Simulation summary

Calculations on NiAuIn2 (space group P-3m1) with r²SCAN yield a reflectance (450 nm) of 61 %, a reflectance (550 nm) of 59 %, a reflectance (633 nm) of 61 % and a reflectance (650 nm) of 62 %.
Calculations on BiNbSe2 (space group R-3m) with r²SCAN yield a reflectance (450 nm) of 47 %, a reflectance (550 nm) of 53 %, a reflectance (633 nm) of 56 % and a reflectance (650 nm) of 59 %.